DFT results

Calculations on orthorhombic HfTa₂Si₆ (C222, No. 21) with r2SCAN yield a volume of 15 Å³/atom. With PET-OMat-S (machine-learned potential), we obtain for cubic RuGe (Pm3̄m, No. 221) a formation energy of -0.2 eV/atom. With r2SCAN, we obtain for hexagonal CaCuP(112̄0) (P6₃/mmc, No. 194) (8.0 Å thick film) (remark: doubtful: it includes the strain energy of another functional's geometry) a surface energy of 1.2 J/m2. Calculations on monoclinic SnGeSeTe (Pm, No. 6) with PBE (remark: doubtful: the gap is so narrow that the bands may be inverted) yield a mean electron effective mass of 0.22 m_e. Calculations on CaPd2Ge2 (I4/mmm) with PET-OMat-S (machine-learned potential) yield a formation energy of -0.7 eV/atom. With SevenNet-0 (machine-learned potential), we obtain for a neutral missing zinc atom in monoclinic ordered Cd₀.₅Zn₀.₅O (Cm, No. 8) ((101̄0) biaxial strain ε = +3% (indexed on the ordered crystal's axes), 36 atoms per cell, elemental reference states) a formation energy of 4.6 eV. Calculations on a neutral missing vanadium atom in orthorhombic VMoB₄ (Pmmm, No. 47) (supercell of 24 atoms) with LDA yield a density of states within about 0.4 eV of the Fermi level of 0.358 states/eV per atom. With PBE, we obtain for trigonal Al₃AsSb₂ (P3m1, No. 156) a lattice constant a of 4.292 Å, a lattice constant c of 10.52 Å, a density of 3.951 g/cm³, a mean distance to the nearest neighbour of 2.589 Å and a mean distance from As to its 4 nearest neighbours of 2.560 Å.